Calculated properties

## alpha-quartz SiO2 (P3221), S on O's site next to Zr on Si's site, charge -1, spin 1/2, about C1 symmetry, nucleus: O with 2 Si at 1.62 Å, 3.3 Å from the atom with the most spin
hybrid DFT (HSE06) results
¹⁷O HFC principal value A<sub>ii</sub> (lowest in magnitude): -9.67 MHz
¹⁷O HFC principal value A<sub>ii</sub> (second largest in magnitude): -9.69 MHz
largest-magnitude principal value of the ¹⁷O hyperfine tensor: -11.6 MHz
core-polarization contribution to the ¹⁷O isotropic hyperfine coupling constant: 0.16 MHz

## the reaction Hacac* → acac* + H* on Co/Si-terminated CoSi2(110), Hacac: acetylacetone (enol), acac: acetylacetonate
harmonic transition-state theory on optB88-vdW//rev-vdW-DF2 results
remark: the same calculation in rev-vdW-DF2 missed its lab check on barriers
log10 of the forward rate coefficient in s⁻¹ at 200 °C: 8.1
log10 of the forward rate coefficient in s⁻¹ at 300 °C: 9.1
log10 of the forward rate coefficient in s⁻¹ at 400 °C: 9.8
log10 of the reverse reaction rate per site in s⁻¹ at unit coverages and 300 °C: 4.1
log₁₀ of the surface reaction probability per collision from the gas phase at 300 °C: 0.0

## wurtzite GaN (P63mc), Ca on Ga's site next to Mn on Ga's site, charge 0, spin 3/2, about Cs symmetry, nucleus: Mn with 4 N at 1.77 to 1.93 Å, part of the defect and with the most spin
r2SCAN on HSE06 geometries results
remark: not checked against measurements
⁵⁵Mn quadrupole coupling constant C<sub>Q</sub>: 65.3 MHz

## GeSe<sub>2</sub> in the amorphous state, reaction Ge-Se + HCl → Ge-Cl + H-Se of one molecule with one Ge-Se bond, for one representative 2.38 Å Ge–Se bond, attacked Ge coordinated by 4 Se, leaving Se by 2 Ge, Ge–Se–Ge angle 80°
PBE0-D3(BJ) on r2SCAN+rVV10 geometries results
remark: barely checked against measurements; a learned potential made the glass; probably about 0.2 eV too low, to judge by coupled cluster on molecules; the highest of 2 saddles
saddle-point energy (isolated molecule + pristine glass taken as zero): 0.86 eV
activation energy relative to the molecule's lowest-energy state next to the bond: 1.32 eV

## an N dangling bond (backed by two Si) with O in place of the N near the interface of nitrided SiO2 on Si(110), 0.2 Å into the Si from interface 2
HISS results
remark: one site in one model; shallow levels aren't counted
stable defect charge state q from VBM to CBM of Si: 0.00 e

## elementary step AlH(CH<sub>3</sub>)<sub>2</sub>(ads) → Al(CH<sub>3</sub>)<sub>2</sub>(ads) + H(ads) on NiAl(110) terminated by both Al and Ni, at a 1-dimethylamino-2-propoxide precoverage of 2.4 nm⁻², 1.64 nm² cell, dmap: 1-dimethylamino-2-propoxide
optB88-vdW//rev-vdW-DF2 results
remark: the same calculation in rev-vdW-DF2 missed its lab check on clean surfaces' barriers; the layer rearranges into a higher form than its reference, and a lower one may exist; the layer rearranges into a lower form than its reference; the layer has a lower arrangement that the search missed; only an estimate, as no saddle converged; the top lies below the separated reactants or products
reverse activation barrier from the separately adsorbed products: -0.05 eV

## bare bixbyite Y2O3(111), surface Y atom (bonded to 5 O, and to C of the adsorbate; 0.9 Å below the adsorbate-free surface's top heavy atom) beside reacted SiMe3Cl (split into C3H9Si (on O and Y) and Cl (on Y)), coverage 0.52 per nm²
r2SCAN+rVV10 results
remark: other products may be lower
minimum Y–O bond length: 2.15 angstrom
longest Y–O bond: 2.42 angstrom
length of the Y-C bond to the adsorbed species: 2.99 angstrom

## clean Cu<sub>2</sub>O(111) surface, Cl atom (bonded to Cu of the surface) of reacted SiHCl3 (split into Cl2HSi (on Cu and O) and Cl (on Cu)), areal coverage of 0.81 per square nanometer
PBEsol ΔSCF on r2SCAN+rVV10 geometries results
remark: not checked against measurements; another termination may be more stable; the surface is metastable, as it has a lower form; includes a rearrangement of the slab; other products may be lower
Cl 2p3/2 XPS chemical shift referenced to the Cl atom bonded to Si in the free SiHCl<sub>3</sub> molecule: -3.37 eV

## bulk crystalline ZrO<sub>2</sub> (P21/c), etch reaction ZrO2(s) + 4 CH3OH(g) → Zr(OCH3)4(g) + 2 H2O(g)
ωB97M-V//r2SCAN+rVV10 results
remark: only r2SCAN+rVV10 has a lab check's verdict
overall ΔE per removed atom: 1.88 eV

## oxygen interstitial (O_i) in amorphous Ga-Zn oxide with Ga:Zn = 1:1, site stable as a peroxide at charge 0, O coordinated by Ga (1.92 Å) and Ga (1.93 Å), its partner O by Zn (2.04 Å) and Zn (2.13 Å)
HSE06 (relaxed in HSE06) results
remark: a learned potential made the glass; not checked against measurements, and a related check on crystals missed; one site in one model; may include the glass's own relaxation; a lower form of another sort isn't counted
(0/1-) CTL below the CBM: 1.01 eV
(0/1-) CTL above the VBM: 1.85 eV

## amorphous In-Ga-Zn-O (In:Ga:Zn = 2:3:1), O atom (bonded to 3 Ga; to 3 Ga and 1 Zn without the defect; 2.38 Å from the defect) at an O vacancy holding one H (charge +1; as H on metal; the missing O was bonded to 3 In and 1 Ga; nearest metals In at 2.3 Å, In at 2.4 Å, Ga at 2.4 Å, In at 2.5 Å and Ga at 2.8 Å)
DFT (r2SCAN) results
remark: not checked against measurements; a learned potential made the glass; without the cell's charged background, about 0.2 eV higher per unit of positive charge; with the core hole its sign may differ
initial-state O 1s core-level shift (CLS) from the mean O binding energy in the defect-free film: 0.70 eV
initial-state oxygen 1s core-electron binding energy minus that of the same atom without the defect: 0.39 eV

## reaction Rh(EtCp)(CO)2* → Rh(cyclo[C(CHCH3)CHCHCHCH])(CO)2* + H* on Rh(111) precovered with 1.3 (EtCp) per nm², simulation cell of 1.57 nm² in the surface plane
RPBE//rev-vdW-DF2 results
remark: the clean surface's value is doubtful
transition-state energy relative to that on the clean surface, both referenced to the gas phase: 0.35 eV

## amorphous In-Ga-Zn-O (In:Ga:Zn = 3:2:1), O atom (of those within 4 Å) whose 1s level changes most at an O vacancy (charge 0)
r2SCAN ΔSCF results
remark: not checked against measurements; a learned potential made the glass; some sites may ionize in a larger cell; some sites aren't minima in HSE06; some sites include a lasting rearrangement of the glass
average O 1s chemical shift from the mean oxygen binding energy in the defect-free film (32 sites): -0.07 eV
O 1s core-level binding energy shift relative to the O average in the defect-free film (minimum over 32 sites): -1.23 eV
shift in O 1s core-electron binding energy (ΔCEBE) from the O average of the film without defects, maximum of 32 sites: 0.82 eV
1σ scatter in ΔE<sub>B</sub>(O 1s) over 32 sites: 0.42 eV
ΔBE(O 1s) vs. the defect-free film's O mean, avg. of the 7 sites bonded to 2 In + 1 Ga: -0.06 eV
mean O 1s binding energy of the 3 sites bound to 3 In minus that of all O atoms in the defect-free film: -0.30 eV

## reaction Ir(EtCp)(chd)* → Ir(cyclo[CH2CHCHCHCHCH])(EtCp)* + H* on Ir(111) precovered with 3.7 NH per nm², 1.61 nm² cell, chd: 1,3-cyclohexadiene
optB88-vdW//rev-vdW-DF2 results
remark: the same calculation in rev-vdW-DF2 missed its lab check on clean surfaces' barriers; the layer has a lower arrangement that the search missed; the search may have missed a lower arrangement of the layer; any barrier to entering the layer is left out
saddle-point energy with respect to the gaseous reactant: -0.11 eV

## homogeneous gas-phase protolytic reaction between Rh(CH<sub>2</sub>CHCH<sub>2</sub>)(CO)<sub>2</sub> and HBr producing RhBr(CO)<sub>2</sub> and CH<sub>3</sub>CHCH<sub>2</sub>
transition-state theory with Eckart tunneling on ωB97M-V//ωB97X-D3(BJ) results
remark: this method missed its lab check on rates
log10 P<sub>rxn</sub> (per collision, T = 100 °C, high-pressure limit): -10.9
log10 P<sub>rxn</sub> (per collision, T = 200 °C, high-pressure limit): -9.5
log10 P<sub>rxn</sub> (per collision, T = 300 °C, high-pressure limit): -8.6
log10 P<sub>rxn</sub> (per collision, T = 400 °C, high-pressure limit): -7.9

## In-Zn-O in the amorphous phase (In:Zn at. ratio 1:5), O atom (bonded to 2 In and 2 Zn at 2.00 to 2.21 Å), non-defective cell, melt-quench realization 5
LAK on r2SCAN geometries results
remark: such values missed their lab check; a learned potential made the glass
electric quadrupole coupling constant C_Q of the O-17 nucleus: 2.08 MHz

## wurtzite ZnO (P6<sub>3</sub>mc), H<sub>i</sub>–Sn<sub>Zn</sub> center, M<sub>tot</sub> = 1 μ_B at q = +2, M<sub>tot</sub> = 0 μ_B at q = +1
DD-r2SCAN + one-dimensional multiphonon theory with HSE06 coupling results
remark: one charge is never the lowest (negative U); the pair isn't bound at some charges; from an extrapolated curve; such values missed their lab check badly, and real capture can be far faster
direct multiphonon electron capture cross-section at 300 K, charge state +2: 2.4e-16 cm²

## hexagonal Ta<sub>2</sub>AlC (P6<sub>3</sub>/mmc), vacancy-mediated Pd diffusion, replacing aluminum, with an aluminum-site vacancy as its partner
DFT (r2SCAN) results
remark: not checked against measurements; activation energies built on it missed their lab check
E<sub>m</sub> in the (001) plane: 0.69 eV
highest transition-state energy among the impurity hops, referenced to the ground-state impurity–vacancy complex: 0.69 eV

## bare Cu(110) surface, ordered monolayer of the carboxylic acid C7H6O2 (R-COOH → RCOO* + ½ H2, R = phenyl), packing density 3.19 molecules/nm², 2 per supercell
rev-vdW-DF2 results
remark: this kind of calculation missed its lab check
SAM thickness (uncoated surface's top atom to molecules' top atom, H atoms excluded): 4.4 angstrom

## gas-phase dissociative electron attachment e⁻ + AlMe2(OtBu) → AlMe(OtBu)⁻ + CH3
CCSD(T)//ωB97X-D3(BJ) results
remark: not checked against measurements
reaction threshold energy from thermochemistry at 0 K: 2.39 eV

## Al(CH3)2 adsorbed on Al-terminated γ-TiAl(110) precovered with 3.7 CH3CH(CH3)O per nm², simulation cell of 1.37 nm² in the surface plane
rev-vdW-DF2 results
remark: this method missed its lab check on clean surfaces; the layer rearranges into a higher form than its reference, and a lower one may exist; the search may have missed a lower arrangement of the layer
formation energy E<sub>f</sub> with respect to solid aluminum and gaseous CH<sub>4</sub> and H<sub>2</sub>: 0.18 eV

## near-interface Si dangling bond with Si-Ge, Si-O and Si-Si back bonds in the stack of SiO<sub>2</sub> on Si<sub>0.5</sub>Ge<sub>0.5</sub>(001) biaxially strained to match Si, 0.7 Å into the Si0.5Ge0.5 from interface 2, total charge 0, reaction: Si-H + H′2 → Si-H′ + HH′
r2SCAN+rVV10 results
remark: one path at one site in one model; the reactants have a lower arrangement; the same calculation in HSE06 missed its lab check
ΔE<sub>IS</sub> relative to a lone neutral passivated DB and H<sub>2</sub> gas: 0.56 eV

## amorphous In-Ga-Zn-O (In:Ga:Zn = 4:2:3), O atom (bonded to 3 In and 1 Zn; 3.01 Å from the defect) at an O vacancy with one H 3.4 Å away (charge -1; as H on metal; the missing O was bonded to 1 In, 1 Ga and 2 Zn; the metals nearest to the vacant site are In at 1.4 Å, In at 2.1 Å, In at 2.1 Å, Zn at 3.0 Å and Ga at 3.4 Å)
HSE06 on r2SCAN geometries results
remark: such values missed their lab check; a learned potential made the glass; metals trap two of the electrons, and in HSE06 such forms are almost never as stable as charge +1
electric quadrupole coupling constant C_Q of the O-17 nucleus: 2.09 MHz

## gaseous MnCp2, name: bis(cyclopentadienyl)manganese
G0W0@ωB97X-D3(BJ)//ωB97X-D3(BJ) results
remark: not checked against measurements; a ground state's spin is unsure
IE of occupied level 7, numbered from the top with degenerate levels merged: 12.4 eV
IE of occupied level 8, numbered from the top with degenerate levels merged: 13.0 eV
IE of occupied level 9, numbered from the top with degenerate levels merged: 13.7 eV
IE of occupied level 10, numbered from the top with degenerate levels merged: 13.7 eV
IE of occupied level 11, numbered from the top with degenerate levels merged: 17.4 eV
IE of occupied level 12, numbered from the top with degenerate levels merged: 17.9 eV

## pristine AlN(10-10), ordered monolayer of the carboxylic acid C7H6O2 (R-COOH → RCOO* + H*, R = phenyl, H* on a surface anion), packing density 2.59 molecules/nm², 2 per supercell
r2SCAN+rVV10 on rev-vdW-DF2 geometries results
remark: this kind of calculation missed its lab check; such changes were mostly too negative
Φ<sub>coated</sub> − Φ<sub>uncoated</sub> (step in E<sub>vac</sub> at zero band bending): -1.63 eV

## N diffusion along the coincidence interface of Rh(111) with N-terminated TiN(111), coincidence-site match of 16:13 surface cells, θ = 13.9°, TiN strain -0.4%, -0.4%
DFT (r2SCAN) results
remark: this method missed its lab check; an idealized interface
relative stability of substitutional N (energy above the lowest-energy N state there): 0.00 eV
interstitial N energy relative to the most stable N site there: 0.10 eV

## ferroelectric LiNbO3 (R3c), Ni on Nb's site
r2SCAN with HSE06 band edges results
remark: a charge may not be stable; such peaks were too low in GaN; this method missed its lab check on levels
luminescence band maximum for radiative capture of an electron by the defect with charge -2: 1.74 eV

## In-Ga-O in the amorphous phase (In:Ga at. ratio 1:1), Ga atom (neighbours O at 1.84, 2.00, 2.00 and 2.05 Å; H at 1.64 Å; nearest metal In at 3.29 Å; 1.64 Å from the defect) at an O vacancy with one H 3.3 Å away (charge -1; as H on metal; the missing O was bonded to 1 In and 2 Ga; the metals nearest to the vacant site are In at 1.5 Å, Ga at 1.7 Å, Ga at 2.7 Å, Ga at 3.5 Å and In at 3.7 Å)
DFT (r2SCAN) results
remark: such values missed their lab check; a learned potential made the glass; metals trap two of the electrons, and in HSE06 such forms are almost never as stable as charge +1
⁷¹Ga quadrupolar coupling constant C_Q: 13.3 MHz
electric field gradient asymmetry parameter: 0.75

## bare Ta(110), band of the skeletal bend at CH bonded to two C and two Ta (mixed with the symmetric Ta-C stretch of CH bonded to two C and two Ta; the lower in wavenumber of 2 such; 2 modes per cell) at the reacting site after the step RuCp2 → Ru(C5H5)* + C5H5*, 1.2 nm² cell
rev-vdW-DF2 results
remark: such values missed their lab check in r2SCAN+rVV10; the product may have lower forms
harmonic vibrational frequency (intensity-weighted average): 517 1/cm

## zircon-type HfSiO<sub>4</sub>, Y<sub>Hf</sub>–B<sub>Si</sub> center, charge -1, spin 1/2, about Cs symmetry, nucleus: Y with 8 O at 2.22 to 2.44 Å, part of the defect, 2.44 Å from the atom with the most spin
hybrid DFT (HSE06) results
local spin population from Voronoi analysis: 0.011 electrons
integrated s spin density inside the atomic PAW sphere: 0.002 electrons
p-orbital spin population in the atom's PAW sphere: 0.012 electrons
d-orbital spin population in the atom's PAW sphere: 0.007 electrons
N<sub>f</sub>↑ − N<sub>f</sub>↓ in the atom's PAW sphere: 0.002 electrons

## YF<sub>3</sub>(010) surface, ligand transfer F* + HCl → Cl* + HF, which hands Cl to a top Y atom (originally bonded to 8 F), lateral cell area of 1.66 nm²
RPBE//r2SCAN+rVV10 results
remark: not checked against measurements
relative energy of the most stable bound configuration found, referenced to the separated reactants: -0.08 eV
ΔE (most strongly bound state found → separated products): 0.38 eV

## alpha-Ga2O3 (R-3c), interstitial Al, charge +3, no free-carrier scattering, 1e20 defects/cm³, averaged over directions
r2SCAN + T-matrix and Boltzmann transport results
remark: this method missed its lab check on dopants that give free carriers; the defect's scattering is probably a little low
lattice contribution to the thermal conductivity at 200 K: 18.0 W m⁻¹ K⁻¹
lattice contribution to the thermal conductivity at 400 K: 9.40 W m⁻¹ K⁻¹
lattice contribution to the thermal conductivity at 600 K: 6.55 W m⁻¹ K⁻¹